DFT results

crystal	system	functional	remark	result
gas-phase protolysis Ru(C2H5)Cp(CO)2 + CH3OH → Ru(C2H5)(CH3O)(CO)2 + CpH	-	transition-state theory with Eckart tunneling on ωB97M-V//ωB97X-D3(BJ)	this method missed its lab check on rates; part of the path wasn't followed, so the barrier may be higher	log10 of the reaction probability per collision (100 °C, high-pressure limit) -25.3; log10 of the reaction probability per collision (200 °C, high-pressure limit) -21.1; log10 of the reaction probability per collision (300 °C, high-pressure limit) -18.4; log10 of the reaction probability per collision (400 °C, high-pressure limit) -16.5
non-crystalline SiO$_{2}$ with 4.1 surface OH groups per square nanometer	reaction Ru(PhEt)(Et-chd) → Ru(PhEt)* + Et-chd (Ru(PhEt)(Et-chd) = (1-ethyl-1,4-cyclohexadiene)(ethylbenzene)ruthenium) at a full inhibitor layer of (dimethylamino)trimethylsilane (bound by SiMe3(NMe2) + H* → SiC3H9* + C2H7N; 2.8 per nm²), 1.45 nm² supercell, gas pressure 10 Pa	transition-state theory on r2SCAN+rVV10	not checked against measurements; a higher saddle may lie on the way; from a constrained structure, not a true saddle; one patch of a glass that a learned potential made; the constraint may raise the top; the slab has a lower form; the top is only rough; with estimated vibrations	log10 of the reaction probability per collision (250 °C) -39.5
clean molybdenum (110) surface	reaction MoCl5 → MoCl4* + Cl* at a full inhibitor layer of tris(dimethylamino)(methyl)silane (bound by SiMe(NMe2)3 → SiC5H15N2* + C2H6N*; 1.3 per nm²), 1.54 nm² supercell, gas pressure 10 Pa	transition-state theory on optB88-vdW//r2SCAN+rVV10	not checked against measurements; an upper limit; the inhibitors move aside, over an unknown barrier; with estimated vibrations	log10 of the reaction probability per collision (400 °C) -2.0
gas-phase reaction Si(CH3)3(NHSi(CH3)3) + B(OH)(OSiH3)2 → Si(CH3)3(OB(OSiH3)2) + Si(CH3)3(NH2)	second reactant: a molecular model of boron's hydroxyl; surface modeled: silica	transition-state theory with Eckart tunneling on ωB97M-V//ωB97X-D3(BJ)	not checked against measurements	log10 of the reaction probability per collision (100 °C, high-pressure limit) -17.6; log10 of the reaction probability per collision (200 °C, high-pressure limit) -15.5; log10 of the reaction probability per collision (300 °C, high-pressure limit) -14.1; log10 of the reaction probability per collision (400 °C, high-pressure limit) -13.2
clean ruthenium (0001) surface	reaction SiH4 → SiH3* + H*, 1.01 nm² supercell, gas pressure 10 Pa	transition-state theory on r2SCAN+rVV10	this method missed its lab check on sticking probabilities; a lower, reacted state exists; an upper limit; no saddle was found	log10 of the reaction probability per collision (250 °C) 0.0
AlN(0001) with 75% of the surface Al atoms bearing NH$_{2}$ and 25% bearing NH$_{3}$	reaction N-H* + Hf(NO3)4 → N-Hf(NO3)3* + HNO3, 1.00 nm² supercell, gas pressure 10 Pa	transition-state theory on optB88-vdW//r2SCAN+rVV10	r2SCAN+rVV10 missed its lab check on sticking probabilities; a higher saddle may lie on the way; an upper limit; the polar slab has an unscreened field	log10 of the reaction probability per collision (250 °C) -15.2
gas-phase reaction Si(CH3)2(N(CH3)2)2 + Si(OH)(CH3)(OSiH3)2 → Si(CH3)(OSiH3)2(OSi(CH3)2(N(CH3)2)) + HN(CH3)2	second reactant: a molecular model of a silanol beside a methyl; surface modeled: a low-k organosilicate	transition-state theory with Eckart tunneling on ωB97M-V//ωB97X-D3(BJ)	not checked against measurements; part of the path wasn't followed, so the barrier may be higher	log10 of the reaction probability per collision (100 °C, high-pressure limit) -12.5; log10 of the reaction probability per collision (200 °C, high-pressure limit) -11.7; log10 of the reaction probability per collision (300 °C, high-pressure limit) -11.1; log10 of the reaction probability per collision (400 °C, high-pressure limit) -10.7
gas-phase protolysis MoOCl4 + (CH3)3CNH2 → MoO((CH3)3CNH)Cl3 + HCl	-	transition-state theory with Eckart tunneling on ωB97M-V//ωB97X-D3(BJ)	this method missed its lab check on rates	log10 of the reaction probability per collision (100 °C, high-pressure limit) -9.4; log10 of the reaction probability per collision (200 °C, high-pressure limit) -8.8; log10 of the reaction probability per collision (300 °C, high-pressure limit) -8.3; log10 of the reaction probability per collision (400 °C, high-pressure limit) -7.9
homogeneous gas-phase ligand-transfer reaction MoOCl$_{3}$ + SiH$_{3}$N(CH$_{3}$)$_{2}$ → MoO(N(CH$_{3}$)$_{2}$)Cl$_{2}$ + SiH$_{3}$Cl	-	transition-state theory with Eckart tunneling on ωB97M-V//ωB97X-D3(BJ)	not checked against measurements; overstated, as the saddle lies below the reactants	log10 of the reaction probability per collision (100 °C, high-pressure limit) -3.1; log10 of the reaction probability per collision (200 °C, high-pressure limit) -3.9; log10 of the reaction probability per collision (300 °C, high-pressure limit) -4.4; log10 of the reaction probability per collision (400 °C, high-pressure limit) -4.7
non-crystalline TiO$_{2}$ with 4.1 surface OH groups per square nanometer	reaction [C4H9S]* + Hf(NMe2)4 → NMe2* + [C4H9S]Hf(NMe2)3 (Hf(NMe2)4 = tetrakis(dimethylamido)hafnium) at a full inhibitor layer of butanethiol (bound by BuSH + OH* → C4H9S* + H2O; 2.7 per nm²), 1.46 nm² supercell, gas pressure 10 Pa	transition-state theory on rev-vdW-DF2//r2SCAN+rVV10	not checked against measurements; no saddle was found; one patch of a glass that a learned potential made; the products lie above the transition state; with estimated vibrations	log10 of the reaction probability per collision (250 °C) -2.1
vapor-phase abstraction reaction of MoOCl$_{3}$ with hydrogen atoms producing MoOCl$_{2}$ and HCl	-	transition-state theory with Eckart tunneling on ωB97M-V//ωB97X-D3(BJ)	not checked against measurements	log10 of the reaction probability per collision (100 °C, high-pressure limit) -5.4; log10 of the reaction probability per collision (200 °C, high-pressure limit) -4.8; log10 of the reaction probability per collision (300 °C, high-pressure limit) -4.3; log10 of the reaction probability per collision (400 °C, high-pressure limit) -3.9
gas-phase conversion of Ga(CH$_{3}$)$_{3}$ to Ga(CH$_{3}$)$_{2}$Cl via protonolysis by HCl with release of CH$_{4}$	-	transition-state theory with Eckart tunneling on ωB97M-V//ωB97X-D3(BJ)	this method missed its lab check on rates	log10 of the reaction probability per collision (100 °C, high-pressure limit) -6.5; log10 of the reaction probability per collision (200 °C, high-pressure limit) -5.9; log10 of the reaction probability per collision (300 °C, high-pressure limit) -5.5; log10 of the reaction probability per collision (400 °C, high-pressure limit) -5.2
La$_{2}$O$_{3}$(0001) (hexagonal, hydroxylated, 10.0 OH/nm²)	reaction OH* + BuSH → SBu* + H2O (BuSH = butanethiol), 1.20 nm² supercell, gas pressure 10 Pa	transition-state theory on HSE06-D3(BJ)//r2SCAN+rVV10	r2SCAN+rVV10 missed its lab check on sticking probabilities; an upper limit; no saddle was found; the slab has a lower form; the surface has many forms, and lower ones may exist	log10 of the reaction probability per collision (250 °C) 0.0
gas-phase insertion Pt(MeCp)(CH3)3 + SiH2 → Pt(SiH2CH3)(MeCp)(CH3)2	-	transition-state theory with Eckart tunneling on ωB97M-V//ωB97X-D3(BJ)	this method missed its lab check on rates; a lower saddle may exist; may be far slower at low pressure	log10 of the reaction probability per collision (100 °C, high-pressure limit) -8.1; log10 of the reaction probability per collision (200 °C, high-pressure limit) -7.6; log10 of the reaction probability per collision (300 °C, high-pressure limit) -7.2; log10 of the reaction probability per collision (400 °C, high-pressure limit) -6.9
gas-phase reaction MoOCl4 + SiH3OH → Mo(OSiH3)(OH)Cl4	second reactant: a molecular model of a lone silanol, in its smallest model; surface modeled: silica	transition-state theory with Eckart tunneling on ωB97M-V//ωB97X-D3(BJ) (ωB97X-V for some structures)	not checked against measurements	log10 of the reaction probability per collision (100 °C, high-pressure limit) -19.8; log10 of the reaction probability per collision (200 °C, high-pressure limit) -16.8; log10 of the reaction probability per collision (300 °C, high-pressure limit) -14.8; log10 of the reaction probability per collision (400 °C, high-pressure limit) -13.4
clean tungsten (110) surface	reaction Mo(PhEt)2 → C16H19Mo* + H* (by C-H scission; Mo(PhEt)2 = bis(ethylbenzene)molybdenum) at a full inhibitor layer of aniline (bound by aniline → C6H6N* + ½ H2; 2.0 per nm²), 1.48 nm² supercell, gas pressure 10 Pa	transition-state theory on r2SCAN+rVV10	not checked against measurements; a structure isn't fully relaxed; with estimated vibrations	log10 of the reaction probability per collision (250 °C) 0.0
a-Si$_{3}$N$_{4}$ with an areal density of 4.3 per nm² for NH$_{2}$ and 4.3 per nm² for NH	reaction Mo(PhEt)2 → Mo(PhEt)* + PhEt (Mo(PhEt)2 = bis(ethylbenzene)molybdenum), 1.16 nm² supercell, gas pressure 10 Pa	transition-state theory on r2SCAN+rVV10	this method missed its lab check on sticking probabilities; a lower path may exist; a structure isn't fully relaxed; an upper limit; from a constrained structure, not a true saddle; its edge-sharing tetrahedra may be unusually reactive; one patch of a glass that a learned potential made; the slab has a lower form; with estimated vibrations	log10 of the reaction probability per collision (250 °C) -16.1
gas-phase reaction CH3C(O)OH + Si(NH2)(OSiH3)3 → NH3 + Si(OSiH3)3(OC(O)(CH3))	second reactant: a molecular model of an amino group on oxide; surface modeled: silicon oxynitride	transition-state theory with Eckart tunneling on ωB97M-V//ωB97X-D3(BJ)	not checked against measurements; overstated, as the saddle lies below the reactants	log10 of the reaction probability per collision (100 °C, high-pressure limit) -6.3; log10 of the reaction probability per collision (200 °C, high-pressure limit) -6.6; log10 of the reaction probability per collision (300 °C, high-pressure limit) -6.9; log10 of the reaction probability per collision (400 °C, high-pressure limit) -7.0
ligand exchange between SnCl$_{4}$ and SiH$_{3}$N(CH$_{3}$)$_{2}$ to give Sn(N(CH$_{3}$)$_{2}$)Cl$_{3}$ and SiH$_{3}$Cl in the gas phase	-	transition-state theory with Eckart tunneling on ωB97M-V//ωB97X-D3(BJ)	not checked against measurements	log10 of the reaction probability per collision (100 °C, high-pressure limit) -10.9; log10 of the reaction probability per collision (200 °C, high-pressure limit) -9.9; log10 of the reaction probability per collision (300 °C, high-pressure limit) -9.3; log10 of the reaction probability per collision (400 °C, high-pressure limit) -8.8
TaCl$_{5}$ + SiH(CH$_{3}$)$_{3}$ → TaHCl$_{4}$ + SiCl(CH$_{3}$)$_{3}$ (gas-phase ligand exchange)	-	transition-state theory with Eckart tunneling on ωB97M-V//ωB97X-D3(BJ)	not checked against measurements	log10 of the reaction probability per collision (100 °C, high-pressure limit) -11.9; log10 of the reaction probability per collision (200 °C, high-pressure limit) -10.5; log10 of the reaction probability per collision (300 °C, high-pressure limit) -9.6; log10 of the reaction probability per collision (400 °C, high-pressure limit) -9.0
homogeneous gas reaction in which RhCl3 oxidatively adds SiH4 to afford RhH(SiH3)Cl3	-	transition-state theory with Eckart tunneling on ωB97M-V//ωB97X-D3(BJ)	this method missed its lab check on rates; a ground state's spin is unsure; overstated, as the saddle lies below the reactants; may be far slower at low pressure	log10 of the reaction probability per collision (100 °C, high-pressure limit) 0.0; log10 of the reaction probability per collision (200 °C, high-pressure limit) -0.3; log10 of the reaction probability per collision (300 °C, high-pressure limit) -0.8; log10 of the reaction probability per collision (400 °C, high-pressure limit) -1.3
gas-phase abstraction Ru(Me-amd)2(CO)2 + H → Ru(CH3NC(CH3)NCH2)(Me-amd)(CO)2 + H2	Me-amd: N,N'-dimethylacetamidinate	transition-state theory with Eckart tunneling on ωB97M-V//ωB97X-D3(BJ)	not checked against measurements	log10 of the reaction probability per collision (100 °C, high-pressure limit) -4.1; log10 of the reaction probability per collision (200 °C, high-pressure limit) -3.8; log10 of the reaction probability per collision (300 °C, high-pressure limit) -3.6; log10 of the reaction probability per collision (400 °C, high-pressure limit) -3.4
gas-phase abstraction Rh(acac)(cod) + OH → Rh(CH3C(O)CHC(CH2)O)(cod) + H2O	acac: acetylacetonate, cod: 1,5-cyclooctadiene	transition-state theory with Eckart tunneling on ωB97M-V//ωB97X-D3(BJ)	not checked against measurements; part of the path wasn't followed, so the barrier may be higher; overstated, as the saddle lies below the reactants	log10 of the reaction probability per collision (100 °C, high-pressure limit) -3.1; log10 of the reaction probability per collision (200 °C, high-pressure limit) -3.5; log10 of the reaction probability per collision (300 °C, high-pressure limit) -3.7; log10 of the reaction probability per collision (400 °C, high-pressure limit) -3.8
non-crystalline Al$_{2}$O$_{3}$ with 7.2 surface OH groups per square nanometer	reaction [C2H3O2]* + Mo(C6H6)2 → [C2H3O2]Mo(C6H6)* + C6H6 at a full inhibitor layer of acetic acid (bound by AcOH + OH* → C2H3O2* + H2O; 5.4 per nm²), 1.11 nm² supercell, gas pressure 10 Pa	transition-state theory on rev-vdW-DF2//r2SCAN+rVV10	not checked against measurements; a structure isn't fully relaxed; from a constrained structure, not a true saddle; one patch of a glass that a learned potential made; the reference layer relaxed to a lower form; the slab has a lower form; with estimated vibrations	log10 of the reaction probability per collision (250 °C) -13.7